Computed values

GGA-PBE run on Cd6TeS3Se2 (space group Cm) finished: K0 = 46 GPa
GGA-PBE run on Zn2Al5 (space group C2/m), Hg-for-Zn substitution (Hg_Zn), substituted fraction x = 1/10 finished: mean density of states in a window of roughly ±0.4 eV centred on EF = 0.358 states/eV per atom